formula & symmetry & case & theory & remark & result \\
\hline
monolayer Cl-terminated Si(111) (one Cl per top Si atom) after uptake of a further 3.5 Cl atoms per nm² & - & reaction HCl(g) → Cl(surface) + 1/2 H2(g), 1.15 nm² cell & HSE06//r2SCAN+rVV10 & r2SCAN+rVV10 missed its lab check on metals; a rebuilt layer, which a real surface needn't reach & mean reaction energy (from zero up to this coverage) 0.41 eV \\
atomic fluorine adsorbed as a layer on Si-terminated NiSi2(111) & - & 1.15 nm² cell & r2SCAN+rVV10//rev-vdW-DF2 & not checked against measurements; the surface itself rearranges; at best metastable in rev-vdW-DF2; may be far too high, as forms that rebuild the surface were set aside & mean formation energy per adsorbate (15.6 per nm², against F2(g)) -4.05 eV \\
clean Ru(0001) surface & - & Cl atom (bonded to 3 Ru of the surface; one of 2 alike) of the adsorbed product of the step MoO2Cl* → MoO2* + Cl* (earlier: MoO2Cl2 dissociates at its bond to Cl), coverage 0.99 per nm² & r2SCAN ΔSCF on r2SCAN+rVV10 geometries & not checked against measurements; the product may have lower forms & core-level Cl 2p3/2 binding-energy shift (relative to Cl bonded to Mo in gaseous MoO2Cl2, after adding the adsorbate-free surface's work function) -2.73 eV; initial-state part of the Cl 2p3/2 shift (relative to Cl bonded to Mo in gaseous MoO2Cl2, after adding the adsorbate-free surface's work function) 0.34 eV; final-state (screening) part of the Cl 2p3/2 shift (relative to Cl bonded to Mo in gaseous MoO2Cl2, after adding the adsorbate-free surface's work function) -3.07 eV \\
BP & No. 216 & slip by 1/6[11-2] on (111), in the glide set, beside an intrinsic fault, as in twinning & PBEsol on r2SCAN geometries & not checked against measurements & unstable stacking fault energy (relaxed only along the normal, relative to the perfect crystal) 2786 mJ/m²; fault energy after the whole slip (relaxed only along the normal, relative to the perfect crystal) 6.2 mJ/m² \\
Zn and Ti co-doped wurtzite AlN (16.7% and 16.7% of cation sites, respectively) & - & (0001) film at +3% biaxial strain, one quasi-random Al32Zn8Ti8N48 cell & r2SCAN meta-GGA & not checked against measurements & lattice constant a 3.263 Å; lattice constant c 4.905 Å \\
PFO on Mo(110) & - & - & optB88-vdW//rev-vdW-DF2 & the same calculation in rev-vdW-DF2 missed its lab check & formation energy (against H2O(g), PH3(g), HF(g) and H2(g)) -3.09 eV \\
P + Cr system (two neutral atoms in free space) & - & lowest electronic state found, relative to the separate atoms & scalar-relativistic ωB97M-V & not checked against measurements & interaction energy (0.2 Å apart) 6985.7 eV; interaction energy (0.25 Å apart) 4475.3 eV; interaction energy (0.3 Å apart) 2965.5 eV; interaction energy (0.35 Å apart) 2010.1 eV; interaction energy (0.4 Å apart) 1411.2 eV; interaction energy (0.45 Å apart) 1023.6 eV \\
the aqueous conversion of [NiCl2(OH)(H2O)3]⁻ (octahedral, triplet) to [NiCl2(OH)(H2O)2]⁻ (square pyramidal, triplet) & - & balanced by liquid water & PBE0-D3(BJ)/SMD//B3LYP-D4 with no outer waters & not checked against measurements & standard Gibbs energy change at 25 °C 0.1 kJ/mol \\
W(100) (bcc) + 8.1 at./nm² F (random deposition + anneal) & - & mean of 2 samples, 161 Å² surface cell & PBEsol + Boltzmann transport & the same calculation in r2SCAN missed its lab check; the bare face reconstructs in this cell & diffuseness 1 - p of electron scattering (share of drift momentum lost, 0 if specular) 0.708; added resistivity times thickness per surface of a thick film 12.25 μΩ cm nm \\
clean (0001)-oriented β-Si3N4 slab & - & etch step *NH2 + *NH → *N + NH3(g) (NH3 forming from NH2 and a neighbouring NH; once the site has reacted with 3 HCl), 1.50 nm² cell & r2SCAN+rVV10 & not checked against measurements; the initial surface may have a lower form; the surface is metastable, as it has a lower form & activation barrier 1.06 eV; reverse barrier (from the adsorbed products) 1.45 eV; overall barrier (largest rise from any state to a later one, desorption included) 2.12 eV \\
HfCl4 on the wurtzite ZnO(10-10) facet, hydroxylated with 3.0 terminal and 3.0 bridging OH per nm² and carrying 3.0 H2O per nm² & - & coverage 0.75 per nm², intact & ωB97M-V//r2SCAN+rVV10 & not checked against measurements; a bond of the surface opens & adsorption energy (negative if bound) -2.52 eV \\
amorphous mixed oxide of indium, gallium and zinc in the atomic proportions 1:1:2 & - & nearest metal to an H on metal at interstitial H (charge -1) & r2SCAN meta-GGA & such values missed their lab check; a learned potential made the glass; some sites include a lasting rearrangement of the glass; most sites probably have a lower form & size of the quadrupole coupling C_Q of ⁶⁷Zn (mean over 14 sites where that is Zn) 23.9 MHz; size of the quadrupole coupling C_Q of ⁶⁷Zn (lowest of 14 sites where that is Zn) 5.6 MHz; size of the quadrupole coupling C_Q of ⁶⁷Zn (highest of 14 sites where that is Zn) 44.0 MHz; scatter (1σ) of the size of the quadrupole coupling C_Q of ⁶⁷Zn (over 14 sites where that is Zn) 10.0 MHz; size of the quadrupole coupling C_Q of ⁶⁷Zn (mean over the 9 sites where it's bonded to 3 O and 1 H) 26.7 MHz; size of the quadrupole coupling C_Q of ⁶⁷Zn (mean over the 4 sites where it's bonded to 4 O and 1 H) 20.6 MHz \\
free-standing α-Al2O3(11-20) thin film (corundum, R-3c, 6 cation layers) & - & indexed on a 4.8 × 4.8 × 13.0 Å cell, bare & one-shot HSE06 on r2SCAN+rVV10 orbitals and geometries & not checked against measurements & surface energy (mean of both faces) 2.1 J/m²; energy relative to the bulk α (corundum, R-3c) phase 393.2 meV per cation \\
melt-quenched amorphous InGaZnO4 (quench rate 3 K/ps) & - & In atom (neighbours O at 2.09, 2.12, 2.15, 2.17 and 2.21 Å; nearest metal Ga at 3.00 Å; 2.11 Å from the defect) at an O vacancy (charge +1; the missing O was bonded to 1 In, 1 Ga and 2 Zn; nearest metals Ga at 1.6 Å, In at 2.1 Å, Zn at 2.5 Å, Zn at 2.5 Å and Zn at 3.7 Å) & LAK on r2SCAN geometries & not checked against measurements; a learned potential made the glass; the isotropic part lacks core polarization; this form is never the stable one in HSE06 & isotropic ¹¹⁵In hyperfine coupling 227 MHz; principal ¹¹⁵In hyperfine value (smallest in size) 207 MHz; principal ¹¹⁵In hyperfine value (middle in size) 208 MHz; principal ¹¹⁵In hyperfine value (largest in size) 267 MHz \\
hydrogen interstitial defect in a-In-Ga-O, In/Ga = 1/2 & - & charge -1, with H bonded to In at 1.81 Å, In at 1.86 Å, and 2.28 Å from the nearest O & r2SCAN meta-GGA & a learned potential made the glass; this method's wavenumbers just missed their lab check & highest harmonic wavenumber of H 1658 cm-1; Bader charge of H -0.42 e \\
gaseous Mo(allyl) & - & name: (allyl)molybdenum & binary-encounter-Bethe (BEB) theory on Hartree-Fock orbitals with an ωB97M-V threshold & not checked against measurements; Hartree-Fock's electronic state may differ from DFT's & peak total electron-impact ionization cross section 14.6 Å²; electron energy at the peak of the ionization cross section 66 eV \\
methylated amorphous SiO2 (a model of SiOCH), with 2.8 Si-CH3 and 1.4 OH per nm², carrying the product of O-H* + Ru(EtCp)2 → O-Ru(EtCp)* + EtCpH & - & H2 adsorbed, 1.45 nm² cell & r2SCAN+rVV10 & not checked against measurements; one patch of a glass that a learned potential made; the precursor's own reaction is doubtful; the slab may have a lower form & molecular adsorption energy (negative if bound) -0.53 eV \\
C & No. 227 & hydrogen–boron complex (H_{i}–B_{C}), charge 0, C1 but nearly Cs symmetry, local vibrational mode: the 2nd highest of 3 & PBEsol at r2SCAN's lattice & - & harmonic wavenumber 1868 cm-1 \\
gas-phase dissociative electron attachment e⁻ + MoOCl(OEt) → MoO(OEt) + Cl⁻ & - & - & ωB97M-V//ωB97X-D3(BJ) & not checked against measurements & thermochemical threshold energy at 0 K 0.78 eV \\
contact between two (110) faces of MoSi2 in the C11b structure separated by 7.1 chlorine atoms per square nanometre & - & listed from the bottom up, close-packed rows parallel & r2SCAN meta-GGA & an idealized interface & net Bader charge per area of the Cl -4.8 e/nm² \\
amorphous HfO2 with 6.7 OH per 100 Å² of surface & - & reaction O-H* + Ru(tmm)(CO)3 → O-Ru(CO)3(tmm·H)* (Ru(tmm)(CO)3 = tricarbonyl(trimethylenemethane)ruthenium) at a full inhibitor layer of 3-hexyne (bound by hexyne + H* → C6H11*; 2.5 per nm²), 1.19 nm² cell, gas at 10 Pa & transition-state theory on ωB97M-V//r2SCAN+rVV10 & not checked against measurements; one patch of a glass that a learned potential made; with estimated vibrations & Arrhenius activation energy of the reaction from the adsorbed state (250 °C) 2.66 eV; log10 of the rate constant of the reaction from the adsorbed state in s⁻¹ (250 °C) -13.7; log10 of the reverse rate constant in s⁻¹ (250 °C) -2.2; log10 of the forward rate per site in s⁻¹, ignoring the reverse reaction (250 °C) -22.1 \\
gas-phase reaction Y(dmamp)3 → Y(dmamp)2 + dmamp & - & dmamp: 1-dimethylamino-2-methyl-2-propoxo & r2SCAN-D4//PBE0-D3(BJ) & not checked against measurements; the functionals disagree widely & bond dissociation enthalpy at 298 K 484.5 kJ/mol \\
Fe + Lu system (two neutral atoms in free space) & - & lowest electronic state found, classical scattering by the repulsive part of the potential, by centre-of-mass energy & scalar-relativistic PBE0 & not checked against measurements & momentum-transfer cross section (at 100 eV) 3.78 Å²; momentum-transfer cross section (at 300 eV) 2.51 Å²; momentum-transfer cross section (at 1000 eV) 1.49 Å²; momentum-transfer cross section (at 3000 eV) 0.828 Å² \\
NiAl & Pm-3m & step along [001] on the (110) surface, unreconstructed, one layer high, from the vicinal (430) surface with terraces 14.2 Å wide, lowest-energy edge termination in PBEsol at midway chemical potentials, whose least coordinated atom is Al with 8 neighbours, with 0.5 more Al atoms per period than the crystal and its terraces would have & LDA on rescaled PBEsol geometries & such dipoles came out smaller than the few measured ones & step dipole moment per period (positive if it lowers the work function) 0.273 D \\
5-monolayer-thick WSe2 film stacked AbA/BcB/AbA/BaB/AcA from bottom to top & - & sites lettered from the bottom, anions in capitals & DFT-LDA & not checked against measurements & computed band gap 1.0 eV \\
bare anatase TiO2(101) & - & ligand transfer O* + Hacac → O-H* + acac*, which hands acac to a top Ti atom (originally bonded to 5 O), 1.55 nm² cell & r2SCAN+rVV10 & - & length of the new O-Ti bond in the product 2.00 Å; length of the new H-O bond in the product 0.97 Å \\
gas-phase dissociation GeH2(NHMe2)⁺ → GeH2⁺ (as loosely held pieces) + HNMe2 & - & - & ωB97M-V//ωB97X-D3(BJ) & not checked against measurements & dissociation energy at 0 K 2.81 eV \\
Rh2Si (001) & No. 62 & outer planes as cut: Rh/Rh/Si/Rh at depths of 0.0/1.0/1.3/2.0 Å, axes: 5.5 × 3.9 × 7.4 Å & rev-vdW-DF2 & not checked against measurements & work function 4.6 eV \\
gas-phase dissociation GaMeEt⁺ → GaMe⁺ + C2H5 & - & - & ωB97M-V//ωB97X-D3(BJ) & not checked against measurements & dissociation energy at 0 K 3.15 eV \\
gaseous P(SH)3 & - & name: tris(sulfanyl)phosphine & ωB97X-D3(BJ) & - & P-S distance (center to ligand) 2.110 Å; S-P-S angle 98 degrees \\
wurtzite-structure Zn0.67Mg0.33O with 4.17% cation-site occupancy by tin and 4.17% charge-compensating metal-site vacancies & - & stress-free, one quasi-random Zn28Mg16Sn2O48 cell & r2SCAN+rVV10 & the same calculation in HSE06 missed its lab check & computed band gap (counting any defect levels) 1.8 eV \\
an isolated pair of neutral Cr and Au atoms & - & lowest electronic state found, classical scattering by the repulsive part of the potential, Au striking Cr at rest, by laboratory energy & scalar-relativistic r2SCAN & not checked against measurements & nuclear stopping cross section (at 479 eV) 693 eV Å²; nuclear stopping cross section (at 1436 eV) 1320 eV Å²; nuclear stopping cross section (at 4788 eV) 2510 eV Å²; nuclear stopping cross section (at 14364 eV) 4130 eV Å² \\